InScAl4N6 in P3m1
functional: PBEsol
calculated VBM–CBM gap: 1.61 eV

CaHf$_2$O$_6$Pb in P4/mmm, #123
functional: PBE
calculated VBM–CBM gap: 3.27 eV